{"compound": "BeCd4Te5", "space_group": "No. 82", "method": "HSEsol", "enthalpy of formation [eV atom⁻¹]": -0.52}
{"compound": "Hg4In5Te", "space_group": "No. 12", "method": "r2SCAN", "bulk modulus B0 [GPa]": 34}